Computed values

With MACE-MPA-0 (machine-learned potential), we obtain for Pd3Ge4 (C2/m) a volume of 17.8 Å^3/atom.

With PBEsol, we obtain for DyBiV2O8 (I-4m2) a volume of 13.7 Å^3/atom.

Calculations on Ag4Zn5Al (P4/mmm) with r2SCAN yield a volume of 15.6 Å^3/atom.

Calculations on BaAg2F12 (P-4m2) with r²SCAN+D3(BJ) yield a volume of 16.2 Å^3/atom.